Computed values

MgAg$_7$ [Fm$\bar{3}$m] / r2SCAN / formation energy -0.05 eV per atom
VMoB$_3$ [Cmcm] / r2SCAN / formation energy -0.66 eV per atom
MnCo$_5$ [P$\bar{6}$2m] / r2SCAN / formation energy 0.09 eV per atom
TlCrIrO6 [P312] / r2SCAN / formation energy -1.22 eV per atom
Ac$_2$Al$_3$Si [Pmm2] / r2SCAN / formation energy -0.57 eV per atom
Ba$_2$PdNpS$_6$ [C2/m] / r2SCAN+rVV10 / formation energy -1.61 eV per atom
GdSiBr [P$\bar{3}$m1] / r2SCAN+rVV10 / formation energy -1.37 eV per atom
V$_2$Mo$_3$Cr$_4$ [P$\bar{3}$m1] / r2SCAN / formation energy 0.06 eV per atom